W(110) surface with θ_O = 0.5 ML in threefold hollow sites and (2×1) order, recoil ejection of W from the surface, kick along the outward normal to the W atom, which has 10 W-W and 2 W-O bonds to the surface and lies 1.14 Å below the highest atom, 1.13 nm² cell at 0 K, one trajectory after a recoil of 14.23 eV by r2SCAN molecular dynamics => magnetic moment within the W's atomic spheres (at 14.84 fs) 0.00 μB, magnetic moment within the W's atomic spheres (at 27.92 fs) 0.86 μB, magnetic moment within the W's atomic spheres (at 44.95 fs) 2.17 μB, magnetic moment within the W's atomic spheres (at 62.92 fs) 2.42 μB, magnetic moment within the W's atomic spheres (at 80.92 fs) 2.66 μB, magnetic moment within the W's atomic spheres (at 104.92 fs) 3.63 μB